Computed values

| Crystal | Symmetry | Case | Method | Remark | Result |
|---|---|---|---|---|---|
| In15Ga9Te12As2Se10 | Cm | dopants far apart | MACE-MPA-0 (machine-learned potential) | doubtful: it includes the strain energy of another functional's geometry | pair interaction energy E_int (negative values indicate attraction) 0.025 eV |
| BaVNiAs2 | I-4m2 | - | r2SCAN | - | average volume per atom 21.2 Å³ per atom |